First-principles data

1. WMo2O6 (P42/mnm), (100) surface, 4.9 Å film: PBEsol density of electronic states g(E) within roughly 0.2 eV on either side of the Fermi level 0.539 states/eV per atom
2. (1 0 0) monoclinic Hf2Ni2Zn3 surface (C2/m), 8.2 Å slab: TASK density of electronic states g(E) within roughly 0.2 eV on either side of the Fermi level 0.617 states/eV per atom
3. orthorhombic ordered BaSn0.5Ge0.5 (Amm2): MGGAC density of electronic states g(E) within roughly 0.2 eV on either side of the Fermi level 0.274 states/eV per atom, average band velocity magnitude at E_F 2.971 10⁵ m/s
4. (1 0 0) monoclinic Ni4Au2Sn7 surface (C2/m), 19.7 Å slab: r²SCAN+rVV10 density of electronic states g(E) within roughly 0.2 eV on either side of the Fermi level 0.418 states/eV per atom
5. Zr6GeSb2 (P-62m), (10-10) surface, 19.5 Å film: r2SCAN density of electronic states g(E) within roughly 0.2 eV on either side of the Fermi level 0.622 states/eV per atom
6. (1 1 0) tetragonal HfZr2Zn3 surface (P4/mmm), 7.0 Å slab: HSE06 density of electronic states g(E) within roughly 0.2 eV on either side of the Fermi level 0.735 states/eV per atom
7. (1 1 0) tetragonal Sc5RhGa4 surface (P4/mmm), 4.7 Å slab: r²SCAN+SOC (remark: doubtful) density of electronic states g(E) within roughly 0.2 eV on either side of the Fermi level 0.986 states/eV per atom
8. TaNbW2 (P4/mmm): HSE06 density of electronic states g(E) within roughly 0.2 eV on either side of the Fermi level 0.638 states/eV per atom, average band velocity magnitude at E_F 7.322 10⁵ m/s
9. tetragonal SnGe4C (I-4m2): LDA density of electronic states g(E) within roughly 0.2 eV on either side of the Fermi level 0.209 states/eV per atom
10. Ta2W, thin (001)-oriented layer, approx. thickness 10 Å, V instead of the outermost Ta: PBEsol density of electronic states g(E) within roughly 0.2 eV on either side of the Fermi level 1.293 states/eV per atom, spin polarization near the Fermi level 45.55 %, max. atomic spin moment m_s 0.820 μB
11. Co2AgAl4 (R-3m), (11-20) surface, 7.0 Å film: r2SCAN density of electronic states g(E) within roughly 0.2 eV on either side of the Fermi level 0.490 states/eV per atom, spin polarization near the Fermi level -22.48 %, max. atomic spin moment m_s 1.527 μB
12. TaW2S3Se3 (Cm): HSE06+D3(BJ) density of electronic states g(E) within roughly 0.2 eV on either side of the Fermi level 0.236 states/eV per atom
13. (1 0 0) tetragonal Mg2Pd surface (I4/mcm), 9.5 Å slab: mBEEF density of electronic states g(E) within roughly 0.2 eV on either side of the Fermi level 0.394 states/eV per atom
14. tetragonal Zr3Ti2Ag (P4/mmm): r²SCAN+SOC density of electronic states g(E) within roughly 0.2 eV on either side of the Fermi level 1.104 states/eV per atom
15. (1 0 0) tetragonal LaGaAl3 surface (I4mm), 8.5 Å slab: HSE06 density of electronic states g(E) within roughly 0.2 eV on either side of the Fermi level 0.360 states/eV per atom
16. (0 1 0) monoclinic Ru3Pt2Ni surface (Cm), 5.4 Å slab: PBEsol (remark: doubtful) density of electronic states g(E) within roughly 0.2 eV on either side of the Fermi level 1.548 states/eV per atom, max. atomic spin moment m_s 0.670 μB
17. (0 1 0) orthorhombic MoPAs surface (Cmc2_1), 22.9 Å slab: r2SCAN density of electronic states g(E) within roughly 0.2 eV on either side of the Fermi level 0.235 states/eV per atom
18. Y2ZrRh3 (P-3m1): r²SCAN+SOC density of electronic states g(E) within roughly 0.2 eV on either side of the Fermi level 0.603 states/eV per atom
19. (1 0 0) tetragonal Ru5Ir4 surface (I4/mmm), 12.1 Å slab: LDA density of electronic states g(E) within roughly 0.2 eV on either side of the Fermi level 1.156 states/eV per atom
20. Rh4Ni (I4/mmm), (101) surface, 7.9 Å film: HSE12s (remark: doubtful: the run may have ended in a false, metastable or unconverged electronic or spin state) density of electronic states g(E) within roughly 0.2 eV on either side of the Fermi level 0.882 states/eV per atom
21. Mg2RhAu (P4/mmm), (110) surface, 9.1 Å film: HISS+SOC density of electronic states g(E) within roughly 0.2 eV on either side of the Fermi level 0.264 states/eV per atom
22. (1 1 0) tetragonal VWGeSi3 surface (P4mm), 4.5 Å slab: HSE06 density of electronic states g(E) within roughly 0.2 eV on either side of the Fermi level 0.386 states/eV per atom
23. Si4C3Sn (R3m), (11-20) surface, 5.0 Å film: r2SCAN density of electronic states g(E) within roughly 0.2 eV on either side of the Fermi level 0.209 states/eV per atom
24. (1 1 0) tetragonal La3Zn2Al surface (P4/mmm), 5.2 Å slab: HISS+SOC (remark: doubtful) density of electronic states g(E) within roughly 0.2 eV on either side of the Fermi level 0.597 states/eV per atom
25. Rh4PtGa5 (P4/mmm), (110) surface, 4.1 Å film: HSE06 (remark: doubtful) density of electronic states g(E) within roughly 0.2 eV on either side of the Fermi level 0.281 states/eV per atom
26. (0 1 0) orthorhombic Zr5In surface (Cmmm), 6.8 Å slab: PBEsol density of electronic states g(E) within roughly 0.2 eV on either side of the Fermi level 1.762 states/eV per atom
27. ZrPd2Cu, (100) film, about 8 Å thick ({110} on the underlying tetragonal axes), with Ni for the outermost Cu: HSE06 (remark: doubtful) density of electronic states g(E) within roughly 0.2 eV on either side of the Fermi level 0.591 states/eV per atom
28. orthorhombic TiNbSi4 (F222): rev-vdW-DF2 density of electronic states g(E) within roughly 0.2 eV on either side of the Fermi level 0.261 states/eV per atom
29. (11-20) rhombohedral ordered Zr0.5Ti0.5As surface (R3m), 3.7 Å slab: MS-B86bl density of electronic states g(E) within roughly 0.2 eV on either side of the Fermi level 0.674 states/eV per atom
30. (1 1 0) orthorhombic Pd2B surface (Pnnm), 13.8 Å slab: r²SCAN+SOC density of electronic states g(E) within roughly 0.2 eV on either side of the Fermi level 0.280 states/eV per atom
31. LaRuZn (P-62m), (10-10) surface, 6.0 Å film: HSE06 density of electronic states g(E) within roughly 0.2 eV on either side of the Fermi level 0.410 states/eV per atom
32. (1 0 1) L10 NbIr surface, 9.1 Å slab: r2SCAN (remark: doubtful: the cells may differ in a second way, such as a distortion that only some of them made, so their differences needn't come from the stated change) density of electronic states g(E) within roughly 0.2 eV on either side of the Fermi level 0.833 states/eV per atom